Calculated properties

- PTe5Y5 (C2/m): r²SCAN+rVV10 C46 0.6 GPa
- Br6LiNa2Np (R3): r²SCAN+rVV10 shifted to the HSE06 gap zero-frequency electronic refractive index 1.74, high-frequency dielectric constant 3.04, refractive index n (λ = 589 nm) 1.77, Δn(λ → ∞) 0.018, optical anisotropy Δn (589 nm) 0.023, Vd 37
- Cr2O8Ti (C2/c): r²SCAN+rVV10 Pugh ratio (K/G) 1.47, longitudinal wave speed cL 3.21 km s⁻¹, sound velocity vT (shear mode) 1.92 km s⁻¹, mean acoustic wave velocity 2.12 km s⁻¹, TD 264 K, minimum phonon thermal conductivity 0.68 W/mK
- AgHg2NpO6 (P-1): HSE06 theoretical minimum direct band gap 1.79 eV, theoretical band gap with SOC 1.50 eV, theoretical minimum direct band gap with spin-orbit coupling 1.52 eV
- BaO6TaTe (P-31c): r2SCAN mean atomic volume 16 Å³ per atom
- H6PdSr2 (I4/mmm): r2SCAN Sr 4d partial density of states at the Fermi level per eV per Sr atom 0.082, Pd 4d partial density of states at the Fermi level per eV per Pd atom 0.19, H 1s partial density of states at the Fermi level per eV per H atom 0.033
- KMnSe3Ti (P-1): r2SCAN mean atomic volume 25 Å³ per atom
- Cl6CrKPb (P312): r²SCAN+U+rVV10 mean atomic volume 29 Å³ per atom
- ZrCo2B2 (I4/mmm): r2SCAN principal component of the electric field gradient at the zirconium site -7.26 ×10²¹ V/m², ηQ(Zr) 0.00, Zr quadrupolar coupling magnitude 30.9 MHz, frequency of the uppermost Zr NQR line 9.27 MHz, principal component of the electric field gradient at the cobalt site 0.80 ×10²¹ V/m², ηQ(Co) 0.00
- Au3Ga2Pd (C2/m): r2SCAN average Bader charge of Pd -0.46 e, average Bader charge of Au -0.25 e, average Bader charge of Ga 0.61 e
- La2Rh3Si5 (Ibam): r2SCAN La 5d partial density of states at the Fermi level per eV per La atom 0.53, La 4f partial density of states at the Fermi level per eV per La atom 0.085, Rh 4d partial density of states at the Fermi level per eV per Rh atom 0.52, Si 3p partial density of states at the Fermi level per eV per Si atom 0.32
- BaPd2S4 (P2_1/m): HSE06 theoretical minimum direct band gap 2.00 eV, theoretical band gap with SOC 1.78 eV